Simulation summary

Ba₄F₄ICl₃ (space group I4mm) by DFT-PBEsol -> cell volume per atom 24.3 Å3/atom